Crystal	Symmetry	Case	Theory	Remark	Energy relative to the R3m structure [meV/atom]
4H-silicon carbide	-	initialized in form 2 of P63mc	WC	doubtful: it includes the strain energy of another functional's geometry	-0.23
CuI (copper iodide)	P4/nmm, tetragonal	-	DFT-LDA	-	-38.85
SiSn	Pm-3m	-	PET-OMAD-S (machine-learned potential)	-	231.9
CdZnSe2 (cadmium zinc selenide)	P-4m2, tetragonal	-	CHGNet 0.3.0 (machine-learned potential)	-	-6.37